First-principles data

PBE run on rhombohedral PbSc2B2Se7 (space group R32) finished: E_form = -0.6 eV atom⁻¹